Simulation summary

a Si dangling bond (backed by two Ge and one O) with As in place of the Si near the interface of HfO2/SiO2 on Si0.75Ge0.25(001) strained to Si, 0.4 Å into the Si0.75Ge0.25 from interface 4, the lower (001) face of Si0.75Ge0.25 against SiO2
functional: r2SCAN
remark: one site in one model; shallow levels aren't counted
stable charge state for EF from EV to EC in Si₀.₇₅Ge₀.₂₅: 0.00 e

V_O near the interface of SiO₂ on Si₀.₇₅Ge₀.₂₅(001), Si₀.₇₅Ge₀.₂₅ lattice-matched in plane to Si, at a depth of 1.8 Å in amorphous SiO₂ from interface 1, 2-fold coordinated by Si
functional: HISS
remark: one site in one model; shallow levels aren't counted
stable charge state for EF from EV to EC in Si₀.₇₅Ge₀.₂₅: 0.00 e